Crystal  Symmetry  Case  Theory  Result
Co2Pt3Ni  P4/mmm  iron dopant on a cobalt site (site 1 of 3), 25% Fe-doped  PBEsol+DMFT  max. long-lived d moment (PM state) 2.681 Bohr magnetons; max. instantaneous d moment 2.896 Bohr magnetons
ZnFePO5  P-1  neutral iron vacancy (site 1 of 2), supercell of 32 atoms  PBEsol+DMFT  max. long-lived d moment (PM state) 3.887 Bohr magnetons; max. instantaneous d moment 3.991 Bohr magnetons
CoPt2Cu  P4/mmm  (110) surface, t_film = 5.7 Å  PBEsol+DMFT  max. long-lived d moment (PM state) 1.881 Bohr magnetons; max. instantaneous d moment 2.019 Bohr magnetons
Ti2VS3  P6322  -  PBEsol+DMFT  max. long-lived d moment (PM state) 0.506 Bohr magnetons; max. instantaneous d moment 1.986 Bohr magnetons; mass enhancement factor 1.381